Calculated properties

Ag (Fm-3m, #225), dissolved Cd
functional: r2SCAN meta-GGA
remark: this method missed its lab check on differences between solutes
equilibrium activation energy for diffusion by the vacancy mechanism, relative to its most stable site: 1.40 eV

W (Im-3m, #229), dissolved Ir
functional: r2SCAN meta-GGA
remark: this method missed its lab check on differences between solutes
equilibrium activation energy for diffusion by the vacancy mechanism, relative to its most stable site: 4.67 eV

Hf (P63/mmc), dissolved Si
functional: r2SCAN meta-GGA
remark: this method missed its lab check on differences between solutes
equilibrium activation energy for diffusion by the vacancy mechanism, relative to its most stable site: 3.43 eV

Os (P63/mmc, #194), dissolved Hf
functional: RPBE on r2SCAN geometries
remark: the same calculation in r2SCAN missed its lab check on differences between solutes
equilibrium activation energy for diffusion by the vacancy mechanism, relative to its most stable site: 5.63 eV